VNi6In (P4/mmm); r2SCAN-L (remark: doubtful: the average over energy may be far from the value at the Fermi level itself, and can even change the other way); density of states within about 0.4 eV of the Fermi energy 0.685 states/eV per atom
copper(I) iodide, V_{I}⁰ defect in a sheet, cell size N_atoms = 36; DFT (PBEsol) (remark: doubtful: the moment doesn't fit the electron count, so bands are partly filled on this k-mesh); total magnetization of the cell 0.543 Bohr magnetons; maximum spin magnetic moment on a single atom 0.046 Bohr magnetons
CoNi6Ge4 (P3m1), neutral Ge vacancy (next to 8 Ni), 33-atom cell; DFT (PBEsol); density of states within about 0.4 eV of the Fermi energy 0.656 states/eV per atom
La2 O5 Zr1 (No. 63), Liᵢ⁰ defect, supercell size: 32 atoms, reference: pure elements; DFT (PBEsol); ΔEf 0.18 eV
Ca2 Sr1 Zn9 (No. 12), Mg_{Zn} defect (site 3 of 3), substituted fraction x = 1/27; r2SCAN+SOC (remark: doubtful: it includes the strain energy of another functional's geometry); substitution energy E_sub 0.32 eV
Ag1 F6 Te1(001) surface (No. 225), 8.6 Å slab; r2SCAN meta-GGA; E_vac − EF 6.56 eV
Al1 Ni1 Pd1 Rh1 (No. 216), Pd_{Al}⁰ defect, supercell size: 32 atoms, reference: pure elements; HSE06 hybrid DFT (remark: doubtful: it includes the strain energy of another functional's geometry); ΔEf 0.20 eV
Ba2LiAg3In4 (P-4m2); SCAN (remark: doubtful: it includes the strain energy of another functional's geometry); enthalpy of formation -0.39 eV/atom